In4AsP3 (P-43m, No. 215), point defect K_i, atomically ordered alloy; r2SCAN+rVV10 with HSE06 band edges (remark: a lower state may be missing); highest stable charge: 1 e; lowest stable charge: 0.00 e
Si2CN4 (Aea2, No. 41), point defect Be_Si; HSE; highest stable charge: 1 e; lowest stable charge: -2 e
monoclinic As2Se3 (P21/c), Au on As's site, on the 4e site with 3 Se neighbours at a mean 2.43 Å; DD-RSH-CAM (remark: a further charge may be stable); highest stable charge: 2 e; lowest stable charge: -2 e
Al7BN8 (Cm, No. 8), point defect Ni_B, atomically ordered alloy; r2SCAN with HSE06 band edges (remark: a further charge may be stable; this method missed its lab check); highest stable charge: 1 e; lowest stable charge: -2 e
InAl7N8 (Cm, No. 8), point defect Pd_Al, atomically ordered alloy, substitution at the 2a Wyckoff site, 4 neighbouring N atoms, average site–N distance 1.91 Å; DD-RSH-CAM (remark: a charge may not be stable); highest stable charge: 2 e
InAl3As4 (P-43m, No. 215), point defect Ni_Al, atomically ordered alloy; DD-RSH-CAM (remark: this method missed its lab check); highest stable charge: 0.00 e; lowest stable charge: -1 e
GaAlSb2 (P-4m2, No. 115), point defect Cl_Sb, atomically ordered alloy; r2SCAN+rVV10 with HSE06 band edges (remark: a further charge may be stable); highest stable charge: 2 e
cubic perovskite SrTiO3, point defect Ar_i; r2SCAN with HSE06 band edges (remark: the carriers may be the host's own; a lower state may be missing); highest stable charge: 2 e
Al2SbAs (P-4m2, No. 115), point defect H_i, atomically ordered alloy; r2SCAN+rVV10 with HSE06 band edges (remark: a lower state may be missing); highest stable charge: 1 e; lowest stable charge: -1 e
LiNbO3-type LiTaO3, point defect Co_i; r2SCAN with HSE06 band edges (remark: a lower state may be missing; a further charge may be stable); highest stable charge: 4 e; lowest stable charge: 0.00 e
rhombohedral Bi2Te3 (R-3m), interstitial Fe; HSE (remark: a lower state may be missing; a further charge may be stable; this method missed its lab check); highest stable charge: 2 e; lowest stable charge: 0.00 e
Zn2SnO4 (P4122, No. 91), point defect Y_Sn; r2SCAN with HSE06 band edges (remark: this method missed its lab check); highest stable charge: 1 e; lowest stable charge: -1 e
α-MoTe2, point defect Rh_Mo; r2SCAN+rVV10 with HSE06 band edges (remark: a further charge may be stable); highest stable charge: 1 e; lowest stable charge: -1 e
cubic ZnS, point defect Ag_Zn; HSE (remark: a charge may not be stable; a lower state may be missing; a further charge may be stable); highest stable charge: 1 e; lowest stable charge: -1 e
sellaite (MgF2), point defect Nb_Mg; r2SCAN with HSE06 band edges (remark: a further charge may be stable); highest stable charge: 3 e; lowest stable charge: 0.00 e
zincblende BAs, point defect Ag_B; HSE; highest stable charge: 1 e; lowest stable charge: -2 e
rhombohedral Sb2Te3, point defect K_i; r2SCAN+rVV10 with HSE06 band edges (remark: a lower state may be missing; this method missed its lab check); highest stable charge: 1 e; lowest stable charge: 0.00 e
Ge4SeS3 (P-1, No. 2), point defect Ag_i, atomically ordered alloy; HSE (remark: a lower state may be missing; this method missed its lab check); highest stable charge: 1 e; lowest stable charge: -1 e
cristobalite-like GeSe2 (I-42d, No. 122), point defect Ni_i; r2SCAN+rVV10 with HSE06 band edges (remark: a lower state may be missing; a charge may not be stable; a further charge may be stable); highest stable charge: 2 e
orthorhombic Sb2Se3, point defect O_i; r2SCAN+rVV10 with HSE06 band edges (remark: a lower state may be missing); highest stable charge: 2 e; lowest stable charge: -2 e
MgZn7Se8 (F-43m, No. 216), point defect Ga_Zn, ordered alloy, 24g site, CN = 4 (Se), mean bond 2.46 Å; r2SCAN with HSE06 band edges (remark: a further charge may be stable; this method missed its lab check); highest stable charge: 1 e; lowest stable charge: 0.00 e
HfZrO4 (P-1), Pt on Zr's site, an ordered alloy; r2SCAN with HSE06 band edges (remark: a lower state may be missing; the carriers may be the host's own; a charge may not be stable); highest stable charge: 2 e
luzonite Ga3AlAs4, point defect Be_Al, atomically ordered alloy; r2SCAN with HSE06 band edges (remark: this method missed its lab check); highest stable charge: 0.00 e; lowest stable charge: -1 e
ferroelectric LiNbO3, point defect Sr_Nb; r2SCAN with HSE06 band edges; highest stable charge: 3 e; lowest stable charge: -3 e
Mg3CdTe4 (P-43m, No. 215), point defect Au_Mg, atomically ordered alloy; HSE; highest stable charge: 1 e; lowest stable charge: -1 e
sphalerite ZnTe, point defect Fe_i; r2SCAN+rVV10 with HSE06 band edges (remark: a lower state may be missing; a charge may not be stable); highest stable charge: 2 e
InAlP2 (P-4m2, No. 115), point defect Hf_Al; r2SCAN with HSE06 band edges (remark: a further charge may be stable; this method missed its lab check); highest stable charge: 1 e; lowest stable charge: 0.00 e
Al8SbAs7 (F-43m, No. 216), point defect C_Sb, atomically ordered alloy; HSE (remark: not checked against measurements); highest stable charge: 0.00 e; lowest stable charge: -1 e
ZrSiO4 (I41/amd, No. 141), point defect Ce_Zr; r2SCAN with HSE06 band edges (remark: not checked against measurements); highest stable charge: 0.00 e; lowest stable charge: -1 e
In3AlAs4 (P-43m), Be on In's site, an ordered alloy; r2SCAN+rVV10 with HSE06 band edges (remark: this method missed its lab check); highest stable charge: 0.00 e; lowest stable charge: -1 e
Zn4SeS3 (P-43m), interstitial H, an ordered alloy; HSE (remark: a lower state may be missing); highest stable charge: 1 e; lowest stable charge: -1 e
cubic Sc2O3 (Ia-3), Na on Sc's site, on the 8a site with 6 O neighbours at a mean 2.12 Å; HSE (remark: a further charge may be stable); highest stable charge: 2 e; lowest stable charge: -2 e